Simulation summary

compound & space group & method & C_abs/V of a small sphere in water (400–700 nm) [μm²/μm³] & C_abs/V of a small sphere in water (700–1350 nm) [μm²/μm³] \\
\hline
Sn4In3AgSr2 & P-4m2, No. 115 & r2SCAN & 12 & 5.0 \\
CuCaBaGeSi2 & Fmmm, No. 69 & r2SCAN & 11 & 4.7 \\
Cu2PtPd & P4/mmm, No. 123 & r2SCAN & 18 & 5.2 \\
ZnCu2Ba & R3m, No. 160 & r2SCAN & 28 & 5.9 \\
Al9Ga2La3 & Immm, No. 71 & r2SCAN & 11 & 3.7 \\
Al4AuPd3Sr2 & P-4m2, No. 115 & r2SCAN & 34 & 3.8 \\
Sn3Cu2Ca3 & Cmcm, No. 63 & r2SCAN & 17 & 6.4 \\
Nb5B2Sb & I4/mcm & r2SCAN & 13 & 4.5 \\
ZnMg2La3 & Cmmm, No. 65 & r2SCAN & 20 & 4.6 \\
SrAg4Bi & F-43m & r2SCAN & 15 & 3.1 \\
In3Ni2Sr3 & Cmcm, No. 63 & r2SCAN & 29 & 6.8 \\
Ti2PSe & R3m & r2SCAN & 18 & 7.1 \\
Sb2Te & Cmcm & r²SCAN+rVV10 & 6.0 & 1.1 \\
TiSmGe & P4/nmm, No. 129 & r2SCAN & 14 & 5.8 \\
MgAg4Zn5 & P4/mmm & r2SCAN & 13 & 2.8 \\
BaAg5Se4 & Immm & r²SCAN+rVV10 & 7.4 & 12 \\